[rev-vdW-DF2] F on S's site beside a vacancy of S in the same plane in free-standing monolayer 2H-WS2 (remark: not checked against measurements): formation energy when neutral (from F2 gas and α-S) = 2.68 eV
[r2SCAN+rVV10] substitutional Os on the Pt site in freestanding 1T-PtS2 monolayer (remark: a lower bound, as the guest's own compounds aren't counted; not checked against measurements): formation energy when neutral (Pt-rich, with Os from hcp Os) = 1.46 eV, formation energy when neutral (S-rich, with Os from hcp Os) = 0.36 eV